## CoPtCu6 in P-6m2
r2SCAN+rVV10 results
density of states within about 0.2 eV of the Fermi energy: 0.506 states/eV per atom
DOS spin polarization near E_F: -38.08 %
max. atomic spin moment m_s: 1.940 μ_B

## Hf4InC2Sb in P-6m2, at 5 GPa
TPSS results
remark: doubtful: the average over energy may be far from the value at the Fermi level itself, and can even change the other way
density of states within about 0.2 eV of the Fermi energy: 0.327 states/eV per atom

## MnZnCd2In3 in C2/m
r2SCAN+rVV10 results
remark: doubtful
density of states within about 0.2 eV of the Fermi energy: 0.375 states/eV per atom

## Sr3Al2SnGe in Imm2
r²SCAN results
density of states within about 0.2 eV of the Fermi energy: 0.262 states/eV per atom

## NiCoPd3Al in P-6m2
LDA results
density of states within about 0.2 eV of the Fermi energy: 1.124 states/eV per atom
DOS spin polarization near E_F: -68.70 %
max. atomic spin moment m_s: 1.831 μ_B

## ZnY2Pd3 in P4/mmm, -1% biaxial strain in the (001) plane
r²SCAN results
remark: doubtful: the k-mesh, or the interpolation on it, may be too coarse
density of states within about 0.2 eV of the Fermi energy: 0.465 states/eV per atom
E(ε) − E(0): 2.361 meV per atom
half-trace of the in-plane stress tensor (compression negative): -1.280 GPa

## NbNiGe in P4/nmm
PBEsol results
density of states within about 0.2 eV of the Fermi energy: 0.843 states/eV per atom

## Ta3Cr2Mo4 in P-3m1, uniaxially strained by +2.25% along [1-100]
PBEsol results
density of states within about 0.2 eV of the Fermi energy: 0.585 states/eV per atom
E(ε) − E(0): 5.122 meV per atom
uniaxial normal stress (compression negative): 4.745 GPa

## W3Mo2Ru3 in Pm, at 5 GPa
TM results
density of states within about 0.2 eV of the Fermi energy: 0.979 states/eV per atom

## rock-salt CdO, uniaxially strained by -4.5% along [001]
vdW-DF3-opt2 results
density of states within about 0.2 eV of the Fermi energy: 0.145 states/eV per atom
E(ε) − E(0): 13.24 meV per atom
uniaxial normal stress (compression negative): -7.397 GPa

## RhMn in Pm-3m
LDA results
density of states within about 0.2 eV of the Fermi energy: 0.793 states/eV per atom
avg. Fermi velocity v_F: 4.266 10⁵ m/s
DOS spin polarization near E_F: 65.04 %
G_Hill: 100.7 GPa
isotropic Young's modulus in the Voigt–Reuss–Hill (VRH) scheme: 263.4 GPa
C11: 317.5 GPa

## MoMnIrGe in F-43m, uniaxially strained by -1% along [001]
LDA results
density of states within about 0.2 eV of the Fermi energy: 0.349 states/eV per atom
avg. Fermi velocity v_F: 3.429 10⁵ m/s
DOS spin polarization near E_F: 30.59 %
max. atomic spin moment m_s: 2.518 μ_B
magnetocrystalline anisotropy energy (MAE, easy axis positive): -0.035 meV per atom
K_MCA (> 0 for an easy axis): -0.421 MJ/m³